Simulation summary

HSE06 ΔSCF on r2SCAN+rVV10 geometries gives a Cl atom (bonded to H, and to Al of the surface; donating an H bond to F) of intact adsorbed HCl on amorphous Al2O3 with 7.2 F per nm² (coverage 0.90 per nm²) (remark: its lab check passed, but had no case like this; one small patch, and a learned potential made the glass; the surface is metastable, as it has a lower form; a bond of the surface opens) a Cl 2p3/2 core ionization energy (relative to the vacuum level of the surface with no adsorbate, calibrated using one experimental peak) of 207.13 eV.
PBEsol on HSE06 geometries gives a defect pair of a native Si interstitial and Ge on a lattice site in diamond cubic silicon (space group Fd-3m) (charge -1, spin 1/2, about Cs symmetry, nucleus: Si with 4 Si at 2.35 to 2.37 Å, 5.24 Å from the atom with the most spin, mean of 2 alike) (remark: probably depends on the cell's size; sensitive to the k-mesh; rough, as it's sensitive to the k-mesh; the isotropic part lacks core polarization) a ²⁹Si a_iso of -2.79 MHz and a silicon-29 dipolar hyperfine coupling constant (A∥ − A_iso)/2 of -1.34 MHz.